Simulation summary

## F at the Σ3 (111)[1-10] symmetric tilt grain boundary in fcc Rh, one solute atom per 0.75 nm²
r²SCAN results
remark: not checked against measurements; the host has moments that may be an artifact
free-surface segregation energy from a substitutional site in bulk Rh (negative if bound) (solute left where the cleavage finds it): -2.75 eV

## amorphous InGaZnO4 with a low mass density of 4.75 g cm⁻³, O atom (bonded to 1 In, 1 Ga and 1 Zn; 2.70 Å from the defect) (the lower in coupling of 2 such) at an O vacancy holding one H (charge -1; as H on metal; the missing O was bonded to 1 In and 2 Ga; nearest metals Ga at 1.6 Å, Ga at 1.8 Å, In at 2.3 Å, Zn at 3.2 Å and Zn at 3.2 Å)
r²SCAN results
remark: such values missed their lab check; a learned potential made the glass; metals trap two of the electrons, and in HSE06 such forms are almost never as stable as charge +1
quadrupole coupling C_Q of ¹⁷O: -4.04 MHz
field-gradient asymmetry η: 0.84

## AlN(10-10) with Al-NH2 and N-H surface groups, one on each top Al and N atom, reaction N-H* + MoO2Cl2 → N-MoO2Cl* + HCl (first ligand exchange), 0.93 nm² cell
ωB97M-V//r2SCAN+rVV10 results
remark: not checked against measurements
adsorption energy before reaction (negative if bound): -1.68 eV
reaction energy (from the separated reactants to the separated products): -0.26 eV
reaction energy (from the separated reactants to the separated products, at the best site found): -0.50 eV
reaction energy (from the separated reactants to the adsorbed products, before desorption): -1.37 eV
desorption energy of the gaseous product: 1.11 eV

## fluorite-type ZrH2, r2SCAN structure
r2SCAN + spin-orbit coupling results
remark: the lattice has imaginary phonons at 295 K in one or more functionals
mean Fermi velocity: 2.83 ×10⁵ m/s

## gas-phase dissociative ionization e⁻ + ZnMeBr → ZnBr⁺ + CH3 + 2 e⁻
r2SCAN-D4//ωB97X-D3(BJ) results
remark: not checked against measurements
thermochemical threshold energy at 0 K: 11.83 eV

## [Si(C6H4NO2)(OH)4]− in water, octahedral, singlet, ligand bound by 1 carboxyl O and 1 ring N; ligand, in any protonation state: picolinate
ωB97M-V/SMD//B3LYP-D4 with no outer waters results
intrinsic atomic orbital charge on Si: 1.81 e
intrinsic atomic orbital charge on the picolinate ligand: -0.49 e
mean intrinsic atomic orbital charge per hydroxide ligand: -0.58 e
intrinsic atomic orbital charge on the most positive H: 0.386 e

## amorphous SiO2 with 4.1 OH/nm², reaction O-H* + RuCp2 → O-Ru(C5H5)* + CpH (RuCp2 = bis(cyclopentadienyl)ruthenium) at a full inhibitor layer of bis(dimethylamino)dimethylsilane (bound by SiMe2(NMe2)2 + H* → SiC4H12N* + C2H7N; 2.1 per nm²), 1.45 nm² cell
rev-vdW-DF2//r2SCAN+rVV10 results
remark: not checked against measurements; one patch of a glass that a learned potential made; the separated products may be too high; the slab has a lower form
reaction energy (from the separated reactants to the separated products): 2.31 eV

## otherwise H-saturated Si(110), reaction SiH2Cl2(g) → SiH2Cl* + Cl* (dissociative adsorption) at two bonded surface atoms (bare Si and bare Si), 1.25 nm² cell
rev-vdW-DF2//r2SCAN+rVV10 results
remark: not checked against measurements
adsorption energy before reaction (negative if bound): -0.39 eV
reaction energy (from the separated reactants to the product): -2.11 eV

## amorphous In-Zn oxide (In:Zn = 1:3), O atom (bonded to 4 Zn; 3.02 Å from the defect) at an O vacancy (charge +2; the missing O was bonded to 4 Zn; nearest metals Zn at 2.4 Å, Zn at 2.5 Å, Zn at 2.5 Å, Zn at 2.6 Å and Zn at 2.8 Å)
LAK on r2SCAN geometries results
remark: such values missed their lab check; a learned potential made the glass
quadrupole coupling C_Q of ¹⁷O: 0.96 MHz

## amorphous In-Ga-Zn oxide (In:Ga:Zn = 1:3:2), Ga atom (bonded to 5 O; 3.46 Å from the defect) at interstitial H (charge -1; as a hydroxyl; nearest metals Zn at 2.3 Å, Ga at 2.4 Å, Ga at 2.4 Å, In at 2.8 Å and In at 3.2 Å)
HSE06 on r2SCAN geometries results
remark: such values missed their lab check; a learned potential made the glass; metals trap two of the electrons, and in HSE06 such forms are almost never as stable as charge +1; includes a lasting rearrangement of the glass
quadrupole coupling C_Q of ⁷¹Ga: 10.1 MHz

## gas-phase dissociation LaCl2(OMe)⁻ → LaCl2 + OCH3⁻
ωB97M-V//ωB97X-D3(BJ) results
remark: not checked against measurements
dissociation energy at 0 K: 4.49 eV

## bare (0001) face of ruthenium, reaction [C5H7N2]* + Ru(tmm)(CO)3 → [C5H7N2]Ru(tmm)(CO)2* + CO (Ru(tmm)(CO)3 = tricarbonyl(trimethylenemethane)ruthenium) at a full inhibitor layer of 1,3-dimethylimidazol-2-ylidene (bound by IMe → C5H7N2* + ½ H2; 3.8 per nm²), less one molecule per cell,, 1.57 nm² cell, gas at 10 Pa
transition-state theory on r2SCAN+rVV10 results
remark: not checked against measurements; from a constrained structure, not a true saddle; the top may be a constrained point on the way into the layer; with estimated vibrations
log10 of the prefactor of the reaction from the adsorbed state in s⁻¹ (250 °C): 12.5
log10 of the rate constant of the reaction from the adsorbed state in s⁻¹ (250 °C): -1.7

## gas-phase reaction [BH2(OiPr)]2 → 2 BH2(OiPr)
CCSD(T)//PBE0-D3(BJ) results
remark: not checked against measurements
dissociation enthalpy at 298 K: 51.2 kJ/mol

## w-AlN with 18.8% Ge and 6.25% compensating vacancies on the cation sublattice, stress-free, one quasi-random Al36Ge9N48 cell, single domain
r²SCAN results
remark: the same calculation in r2SCAN+rVV10 missed its lab check
piezoelectric constant d33: 5.4 pm/V
piezoelectric constant d31: -2.3 pm/V
piezoelectric constant d15: -2.7 pm/V
piezoelectric constant d33,f of a clamped film (along c): 4.15 pm/V

## isolated neutral Se–Se diatomic system, lowest electronic state found, spin-unrestricted
scalar-relativistic r2SCAN results
net number of unpaired spins (0.6 Å apart): 4
net number of unpaired spins (0.7 Å apart): 2
net number of unpaired spins (0.8 Å apart): 2
net number of unpaired spins (0.9 Å apart): 2
net number of unpaired spins (1 Å apart): 2
net number of unpaired spins (1.1 Å apart): 2

## amorphous In-Zn oxide (In:Zn = 1:1), O atom (bonded to 1 In and 2 Zn; 1.58 Å from the defect) at interstitial H (charge -1; as a hydroxyl; nearest metals Zn at 2.4 Å, Zn at 2.4 Å, Zn at 2.5 Å, In at 2.7 Å and In at 3.0 Å)
HSE06 on r2SCAN geometries results
remark: such values missed their lab check; a learned potential made the glass; it may ionize in a larger cell; metals trap two of the electrons, and in HSE06 such forms are almost never as stable as charge +1
quadrupole coupling C_Q of ¹⁷O: 3.98 MHz

## the antiphase boundary on (3 1 0) with displacement vector 1/2[1 -1 1] in CsCl-type NiAl
LAK + Landauer transport results
remark: the same calculation in r2SCAN missed its lab check on pure metals' clean boundaries
specific resistance: 0.328 fΩ m²
mean electron reflection probability: 24.6 %
Landauer conductance per area: 0.7513 ×10¹⁵ S/m²

## transition state for the gas-phase ligand-exchange reaction IrF6 + SiCl4 → IrClF5 + SiCl3F, quartet path, step 2 of 2
ωB97X-D3(BJ) results
magnitude of the imaginary frequency: 96 cm-1
F-Cl distance (additional bond between the two reactants): 2.45 Å
F-Cl Mayer bond order (additional bond between the two reactants): 0.12
total Hirshfeld charge on the first reactant's atoms: -0.24 e
net spin population on the first reactant's atoms: 2.10

## CN adsorbed on the Al/Rh-terminated RhAl(110) surface
rev-vdW-DF2 results
net Bader charge on the adsorbate: -0.88 e
work function change on adsorption (one adsorbate per 1.01 nm²): 0.22 eV
highest harmonic wavenumber of the adsorbate: 1815 cm-1

## amorphous In-Ga-Zn oxide (In:Ga:Zn = 2:1:1), O atom (of a hydroxyl; neighbours In at 2.15 Å (which has 5 O), In at 2.25 Å (5 O), In at 2.35 Å (4 O); H at 0.981 Å; 0.98 Å from the defect) at interstitial H (charge -1; as a hydroxyl; nearest metals In at 2.5 Å, In at 2.7 Å, Zn at 2.7 Å, In at 2.8 Å and Ga at 3.0 Å)
LAK on r2SCAN geometries results
remark: such values missed their lab check; a learned potential made the glass; metals trap two of the electrons, and in HSE06 such forms are almost never as stable as charge +1; includes a lasting rearrangement of the glass
quadrupole coupling C_Q of ¹⁷O: -6.01 MHz
field-gradient asymmetry η: 0.45

## SiO2 on Si0.75Ge0.25(001) strained to Si, Si dangling bond (backed by two Si and one Ge, a centre of the Pb family) near the interface, 0.9 Å into the Si0.75Ge0.25 from interface 1, total charge 0, reaction: Si• + HF → Si-F + H
LC-ωPBE + transition-state theory with a kT/h prefactor results
remark: one path at one site in one model; the released atom ends up bonded, not free; not checked against measurements
log10 of the zero-point-corrected forward rate per second (at 125 °C): -7.1
log10 of the zero-point-corrected forward rate per second (at 400 °C): 1.3

## an adlayer of SiH3 on Ni/Si-terminated NiSi(010) (axes b < a < c), 1.16 nm² cell
optB88-vdW//rev-vdW-DF2 results
remark: not checked against measurements
mean formation energy per adsorbate (3.5 per nm², against SiH4(g) and H2(g)): -0.84 eV
mean formation energy per adsorbate (4.3 per nm², against SiH4(g) and H2(g)): -0.81 eV
mean formation energy per adsorbate (5.2 per nm², against SiH4(g) and H2(g)): -0.79 eV
mean formation energy per adsorbate (6.9 per nm², against SiH4(g) and H2(g)): -0.61 eV

## gas-phase reaction AsBr3 + NH3 → AsBr2(NH2) + HBr
transition-state theory on ωB97M(2)//PBE0-D3(BJ) results
remark: not checked against measurements; the saddle lies below the separated products; the barrier from the reactants' complex may be much higher
log10 of the rate per molecule in s⁻¹ under 100 Pa of the co-reactant (200 °C): -1.6
log10 of the rate per molecule in s⁻¹ under 100 Pa of the co-reactant (300 °C): -0.9
log10 of the rate per molecule in s⁻¹ under 100 Pa of the co-reactant (400 °C): -0.3

## perovskite SrTiO3 with 4 Ca for Sr in 8 formula units, one quasi-random cell, (001) film at 0% biaxial strain, space group Pm, pseudocubic axes a ≤ b, single domain at 0 K and fixed strain
PBEsol results
remark: the same calculation in r2SCAN+rVV10 missed its lab check; the perovskite cell's tilts and polarity may come from its cation order; for one orientation of the dopants; the cell is polar, so this may be a frozen ferroelectric's response; omits the quantum motion that keeps real SrTiO3 non-polar
permittivity between fields of ±1 MV/cm (normal to the film): 146
polarization induced by 1 MV/cm (normal to the film): 12.86 μC/cm²
energy density stored at 1 MV/cm (normal to the film): 5.96 J/cm³